Simulation summary

PBE run on MoW3SSe7 (space group P3m1, no. 156) finished: calculated width of the largest electronic gap close to EF = 0.860 eV, calculated E_gap (HOMO-LUMO) = 0.860 eV
LDA run on Pt2Mo-type Ni2V (001) (space group Immm, no. 71), t_film = 11.4 Å finished: workfunction = 4.7 eV
HSE03 run on Sb2Te3 (space group R-3m, no. 166) finished: calculated bandgap energy = 0.0 eV; vs observed: band gap 0.3 eV (300 K)
r2SCAN run on TiZr4HfN6 (space group Cm, no. 8), N-site C (C_{N}) (site 3 of 6), 1/18 substitution finished: mean density of states in a window of roughly ±0.4 eV centred on EF = 0.278 states/eV per atom
AM05 run on Ti3ZrN4 (space group Pm-3m, no. 221), neutral Zr-on-Ti antisite (Zr_{Ti}), 32-atom cell, μi = μi(pure element) (remark: doubtful: it includes the strain energy of another functional's geometry) finished: E_form = 0.0 eV
PET-OMAD-S (machine-learned potential) run on NbZrN2 (space group P-6m2, no. 187), neutral Zr-on-Nb antisite (Zr_{Nb}), 36-atom cell, μi = μi(pure element) finished: E_form = -1.2 eV
r2SCAN run on BiSbSeTe2, sheet finished: calculated bandgap energy = 1.1 eV
r2SCAN run on HfLi2F6 (10-10) (space group P-31m, no. 162), t_film = 12.9 Å finished: ionization potential (IP) = 9.3 eV
r²SCAN+rVV10 run on Mg2CdZnS4 (space group R3m) finished: calculated width of the largest electronic gap close to EF = 2.431 eV, calculated E_gap (HOMO-LUMO) = 2.431 eV
LDA run on VTiGe2Si2 (100) (space group C2, no. 5), t_film = 4.2 Å (remark: doubtful: it includes the strain energy of another functional's geometry) finished: specific surface energy = 1.7 J m⁻²
PBEsol run on LiNiOS (space group P3m1) finished: mean density of states in a window of roughly ±0.4 eV centred on EF = 0.506 states/eV per atom
PBEsol run on BiSn, film with its surfaces parallel to the (001) planes, ≈10 Å thick, Sn → Ga substitution at the outermost Sn sites finished: workfunction = 4.2 eV
RPBE run on rhombohedral Ni3S2 (0001), t_film = 7.1 Å finished: workfunction = 5.2 eV
r2SCAN run on In5GaN6 (space group P3m1), Ti substituting for In (site 2 of 5), 1 in 15 finished: lattice parameter a = 3.479 angstrom, lattice parameter c = 16.96 angstrom, mean dopant-site bond length (CN = 4) = 1.949 angstrom, ΔV/V (per-atom volumes) = -0.847 %
PBEsol run on B20 RhGe (space group P213, no. 198), Ge-site Sb (Sb_{Ge}), 1/16 substitution finished: mean density of states in a window of roughly ±0.4 eV centred on EF = 0.326 states/eV per atom
PET-OMAD-S (machine-learned potential) run on ZnCdS2 (space group P-4m2, no. 115), Cd-site Al (Al_{Cd}), 1/8 substitution finished: ΔE_sub = -0.5 eV
PBEsol run on GeSi4C4Sn (space group P3m1, no. 156), neutral missing C atom (V_{C}) (site 1 of 4), 30-atom cell, μi = μi(pure element) (remark: doubtful: a reported test of magnetic order or of stability may not show what is said of it) finished: E_form = -1.9 eV
PBEsol run on ScN, film with its surfaces parallel to the (001) planes, ≈11 Å thick, Sc → In substitution at the outermost Sc sites (remark: doubtful: the gap is so narrow that the bands may be crossed or inverted) finished: calculated bandgap energy = 0.1 eV
PET-OMAD-S (machine-learned potential) run on YSc2Al2N5 (space group R3m) finished: C44 = 121.6 GPa, Voigt-Reuss-Hill Poisson ratio ν_VRH = 0.225
vdW-DF run on CoIrSi4 (space group P4/mmm), (101) surface, 6.4 Å film finished: mean density of states in a window of roughly ±0.2 eV centred on EF = 0.485 states/eV per atom
PBE run on PdCdO2 (110) (space group Pmna, no. 53), t_film = 7.0 Å finished: ionization potential (IP) = 5.2 eV
r²SCAN+rVV10 run on AlCrO2Cl2 (space group Pmm2, no. 25) finished: max. atomic spin moment ms = 2.895 Bohr magnetons
r2SCAN run on In2ZnTe2Se2 (space group Fmm2, no. 42) finished: harmonic mean of the directional hole effective masses = 0.259 m₀, mixing energy relative to ZnIn2Se4 and ZnIn2Te4 in the I-42m structure = 12.95 meV per atom
PBE run on In5PAs4 (space group R3m), (11-20) surface, 8.7 Å film finished: mean nearest-neighbor separation = 2.629 angstrom, vertical distance between the film's topmost and bottommost nuclei = 7.161 angstrom, closest atom–atom distance = 2.547 angstrom
PBE+D3(BJ) run on GaSBr (space group Pmmn), Te substituting for Br, 1 in 8 finished: lattice parameter a = 3.574 angstrom, unit-cell parameter b = 5.058 angstrom, lattice parameter c = 7.610 angstrom, mean dopant-site bond length (CN = 2) = 2.672 angstrom, ΔV/V (per-atom volumes) = -0.269 %
PET-OMat-S (machine-learned potential) run on TiZrHf2O8 (space group C222, no. 21) finished: atomic volume = 14 A^3/atom
PBE+D3(BJ) run on HfZrP2Cl2 (space group Pm) finished: bulk modulus B = 33 GPa
rVV10+SOC run on Pb4SeS3 (space group Pm-3m, no. 221) finished: atomic volume = 28 A^3/atom
PBEsol run on Hf2SrBaO6 (space group Fm-3m, no. 225) finished: atomic volume = 14 A^3/atom
PBEsol run on Ga3YO6 (space group R3, no. 146) (remark: doubtful: it includes the strain energy of another functional's geometry) finished: mixing energy relative to Y2O3 and Ga2O3 in the R-3c structure = 44.23 meV per atom
PBE run on Sn2HfSe6 (space group C2/m, no. 12), ultrathin sheet, 2 layers thick finished: harmonic mean of the directional hole effective masses = 0.272 m₀
HSE06@PBE run on LiGaO2 (space group P41212), (001) surface, 6.4 Å film finished: CBM depth below vacuum = 3.4 eV